Calculated properties

CsLa3CBr6 (No. 12) by r2SCAN+rVV10 => electrons per atom (filled shells, Cs 5p) 6.0, band centre from the valence band top (filled shells, Cs 5p) -10.45 eV, electrons per atom (filled shells, La 5d) 1.8, band centre from the valence band top (filled shells, La 5d) -3.88 eV, electrons per atom (filled shells, La 4f) 0.2, band centre from the valence band top (filled shells, La 4f) -3.58 eV
Y6AuTe3S2 (No. 12) by r2SCAN+rVV10 => electrons per atom (filled shells, Y 4d) 2.2, band centre from the Fermi level (filled shells, Y 4d) -3.15 eV, electrons per atom (filled shells, Au 5d) 9.4, band centre from the Fermi level (filled shells, Au 5d) -5.40 eV, electrons per atom (filled shells, Te 5s) 1.6, band centre from the Fermi level (filled shells, Te 5s) -12.59 eV
LaMg2Au4Zn (No. 166) by r2SCAN meta-GGA => electrons per atom (filled shells, Zn 3d) 10, band centre from the Fermi level (filled shells, Zn 3d) -7.75 eV
Sr2LaBiO6 (R-3) by r2SCAN meta-GGA => electrons per atom (filled shells, Bi 6p) 1.1, band centre from the valence band top (filled shells, Bi 6p) -3.25 eV, electrons per atom (filled shells, O 2p) 5.0, band centre from the valence band top (filled shells, O 2p) -1.21 eV
CaScSi2 (No. 38) by r2SCAN meta-GGA => electrons per atom (filled shells, Sc 3d) 1.9, band centre from the Fermi level (filled shells, Sc 3d) -1.61 eV, electrons per atom (filled shells, Si 3p) 3.4, band centre from the Fermi level (filled shells, Si 3p) -2.99 eV
Y6CoTe5 (No. 12) by r2SCAN+rVV10 => electrons per atom (filled shells, Y 4d) 2.1, band centre from the Fermi level (filled shells, Y 4d) -2.64 eV, electrons per atom (filled shells, Co 3d) 7.8, band centre from the Fermi level (filled shells, Co 3d) -1.84 eV, electrons per atom (filled shells, Te 5s) 1.7, band centre from the Fermi level (filled shells, Te 5s) -12.28 eV
HfZrAsP (P63mc) by r2SCAN meta-GGA => electrons per atom (filled shells, Hf 5d) 3.1, electrons per atom (filled shells, Zr 4d) 3.1, band centre from the Fermi level (filled shells, Zr 4d) -3.13 eV, electrons per atom (filled shells, As 4s) 1.5, band centre from the Fermi level (filled shells, As 4s) -11.46 eV, electrons per atom (filled shells, As 4p) 3.8
Sr3Pt2Al9 (No. 71) by r2SCAN meta-GGA => electrons per atom (filled shells, Pt 5d) 9.1, band centre from the Fermi level (filled shells, Pt 5d) -3.94 eV, electrons per atom (filled shells, Al 3p) 2.4, band centre from the Fermi level (filled shells, Al 3p) -2.94 eV
RbFeMo2O8 (No. 147) by r2SCAN+U => electrons per atom (filled shells, Rb 4p) 6.0, band centre from the valence band top (filled shells, Rb 4p) -8.06 eV, electrons per atom (filled shells, Fe 3d) 5.5, band centre from the valence band top (filled shells, Fe 3d) -5.38 eV, electrons per atom (filled shells, Mo 4d) 3.4, band centre from the valence band top (filled shells, Mo 4d) -3.43 eV
Sn5PTe4 (No. 44) by r2SCAN+rVV10 => electrons per atom (filled shells, Sn 5s) 1.8, band centre from the Fermi level (filled shells, Sn 5s) -6.21 eV, electrons per atom (filled shells, Sn 5p) 2.0, electrons per atom (filled shells, P 3p) 3.7, band centre from the Fermi level (filled shells, P 3p) -2.82 eV, electrons per atom (filled shells, Te 5s) 1.8
C6H7Br2NO (No. 14) by r2SCAN+rVV10 => electrons per atom (filled shells, N 2p) 3.5, band centre from the valence band top (filled shells, N 2p) -3.31 eV, electrons per atom (filled shells, Br 4p) 5.0, band centre from the valence band top (filled shells, Br 4p) -1.77 eV
NaBiSi2O6 (No. 15) by r2SCAN meta-GGA => electrons per atom (filled shells, Bi 6s) 1.7, band centre from the valence band top (filled shells, Bi 6s) -7.84 eV, electrons per atom (filled shells, Bi 6p) 1.3, band centre from the valence band top (filled shells, Bi 6p) -3.79 eV, electrons per atom (filled shells, Si 3p) 0.9, band centre from the valence band top (filled shells, Si 3p) -4.71 eV
CsCl-type TlCl by r2SCAN+rVV10 => electrons per atom (filled shells, Tl 6s) 1.9, band centre from the valence band top (filled shells, Tl 6s) -3.57 eV, electrons per atom (filled shells, Tl 6p) 0.8, electrons per atom (filled shells, Cl 3p) 5.4, band centre from the valence band top (filled shells, Cl 3p) -1.95 eV
Ge3TeSe2 (P3m1) by r2SCAN+rVV10 => electrons per atom (filled shells, Ge 4s) 1.9, band centre from the valence band top (filled shells, Ge 4s) -7.36 eV, electrons per atom (filled shells, Ge 4p) 2.1, electrons per atom (filled shells, Te 5s) 1.7, band centre from the valence band top (filled shells, Te 5s) -11.64 eV, electrons per atom (filled shells, Te 5p) 4.1
CrRhPt (No. 107) by r2SCAN meta-GGA => electrons per atom (filled shells, Cr 3d) 4.9, band centre from the Fermi level (filled shells, Cr 3d) -2.19 eV, electrons per atom (filled shells, Rh 4d) 8.3, band centre from the Fermi level (filled shells, Rh 4d) -2.71 eV, electrons per atom (filled shells, Pt 5d) 8.9, band centre from the Fermi level (filled shells, Pt 5d) -3.80 eV
FrInPb (No. 129) by r2SCAN meta-GGA => electrons per atom (filled shells, In 5s) 1.3, band centre from the Fermi level (filled shells, In 5s) -4.89 eV, electrons per atom (filled shells, In 5p) 1.8, band centre from the Fermi level (filled shells, In 5p) -3.00 eV, electrons per atom (filled shells, Pb 6s) 1.7, band centre from the Fermi level (filled shells, Pb 6s) -8.22 eV
YCu8Ga4 (I4/mmm) by r2SCAN meta-GGA => electrons per atom (filled shells, Y 4d) 2.3, band centre from the Fermi level (filled shells, Y 4d) -2.56 eV, electrons per atom (filled shells, Cu 3d) 9.7, band centre from the Fermi level (filled shells, Cu 3d) -3.30 eV, electrons per atom (filled shells, Ga 4s) 1.1, band centre from the Fermi level (filled shells, Ga 4s) -7.63 eV
Ti5SnSb2 (I4/mcm) by r2SCAN meta-GGA => electrons per atom (filled shells, Ti 3d) 3.0, band centre from the Fermi level (filled shells, Ti 3d) -1.48 eV, electrons per atom (filled shells, Sn 5s) 1.3, band centre from the Fermi level (filled shells, Sn 5s) -8.48 eV, electrons per atom (filled shells, Sn 5p) 3.2, band centre from the Fermi level (filled shells, Sn 5p) -3.58 eV
LaPd2In5 (No. 71) by r2SCAN meta-GGA => electrons per atom (filled shells, La 5d) 1.9, band centre from the Fermi level (filled shells, La 5d) -2.17 eV, electrons per atom (filled shells, La 4f) 0.2, band centre from the Fermi level (filled shells, La 4f) -1.45 eV, electrons per atom (filled shells, Pd 4d) 9.3, band centre from the Fermi level (filled shells, Pd 4d) -3.51 eV
MgCd (Pmma) by r2SCAN meta-GGA => electrons per atom (filled shells, Cd 4d) 10, band centre from the Fermi level (filled shells, Cd 4d) -9.43 eV
WNi12Ga3 (P4/mmm) by r2SCAN meta-GGA => electrons per atom (filled shells, W 5d) 5.0, band centre from the Fermi level (filled shells, W 5d) -4.17 eV, electrons per atom (filled shells, Ni 3d) 8.8, band centre from the Fermi level (filled shells, Ni 3d) -2.14 eV, electrons per atom (filled shells, Ga 4s) 1.3, band centre from the Fermi level (filled shells, Ga 4s) -7.53 eV
PbAuF4 (No. 2) by r2SCAN+rVV10 => electrons per atom (filled shells, Pb 6s) 1.9, band centre from the valence band top (filled shells, Pb 6s) -4.27 eV, electrons per atom (filled shells, Pb 6p) 0.7, band centre from the valence band top (filled shells, Pb 6p) -3.32 eV, electrons per atom (filled shells, Au 5d) 9.0, band centre from the valence band top (filled shells, Au 5d) -3.06 eV
RbCuHgCl4 (No. 11) by r2SCAN+rVV10 => electrons per atom (filled shells, Rb 4p) 6.0, band centre from the valence band top (filled shells, Rb 4p) -9.75 eV, electrons per atom (filled shells, Cu 3d) 9.6, band centre from the valence band top (filled shells, Cu 3d) -1.17 eV, electrons per atom (filled shells, Hg 5d) 10, band centre from the valence band top (filled shells, Hg 5d) -6.17 eV
CsAuSiS3 (No. 12) by r2SCAN+rVV10 => electrons per atom (filled shells, Cs 5p) 6.0, band centre from the valence band top (filled shells, Cs 5p) -7.89 eV, electrons per atom (filled shells, Au 5d) 9.6, band centre from the valence band top (filled shells, Au 5d) -2.97 eV, electrons per atom (filled shells, Si 3p) 2.2, electrons per atom (filled shells, S 3p) 4.7
Nb6FeCu (No. 139) by r2SCAN meta-GGA => electrons per atom (filled shells, Nb 4d) 4.3, band centre from the Fermi level (filled shells, Nb 4d) -1.94 eV, electrons per atom (filled shells, Fe 3d) 6.7, band centre from the Fermi level (filled shells, Fe 3d) -2.28 eV, electrons per atom (filled shells, Cu 3d) 9.6, band centre from the Fermi level (filled shells, Cu 3d) -3.44 eV
CsGe3TaO9 (No. 188) by r2SCAN meta-GGA => electrons per atom (filled shells, Ta 5d) 2.3, band centre from the valence band top (filled shells, Ta 5d) -3.56 eV, electrons per atom (filled shells, O 2p) 5.0, band centre from the valence band top (filled shells, O 2p) -2.28 eV
Y2PdGa (No. 11) by r2SCAN meta-GGA => electrons per atom (filled shells, Ga 4p) 2.5, band centre from the Fermi level (filled shells, Ga 4p) -1.74 eV
La3Ni4Al4 (No. 217) by r2SCAN meta-GGA => electrons per atom (filled shells, Al 3p) 2.2, band centre from the Fermi level (filled shells, Al 3p) -2.31 eV
Ba3Mn2TiO9 (No. 194) by r2SCAN+U => electrons per atom (filled shells, O 2p) 5.1, band centre from the valence band top (filled shells, O 2p) -2.13 eV
Ta5VMn4 (No. 123) by r2SCAN meta-GGA => electrons per atom (filled shells, Ta 5d) 4.0, band centre from the Fermi level (filled shells, Ta 5d) -2.62 eV, electrons per atom (filled shells, V 3d) 3.9, band centre from the Fermi level (filled shells, V 3d) -1.50 eV, electrons per atom (filled shells, Mn 3d) 6.0, band centre from the Fermi level (filled shells, Mn 3d) -1.87 eV
ordered CsI0.2Br0.8 (No. 139) by r2SCAN+rVV10 => electrons per atom (filled shells, Cs 5p) 6.0, band centre from the valence band top (filled shells, Cs 5p) -6.74 eV, electrons per atom (filled shells, I 5p) 5.8, band centre from the valence band top (filled shells, I 5p) -0.36 eV, electrons per atom (filled shells, Br 4p) 5.8, band centre from the valence band top (filled shells, Br 4p) -0.71 eV
Ag5ScSe4 (No. 12) by r2SCAN meta-GGA => electrons per atom (filled shells, Ag 4d) 9.8, band centre from the Fermi level (filled shells, Ag 4d) -4.07 eV, electrons per atom (filled shells, Sc 3d) 1.6, electrons per atom (filled shells, Se 4p) 4.9, band centre from the Fermi level (filled shells, Se 4p) -3.04 eV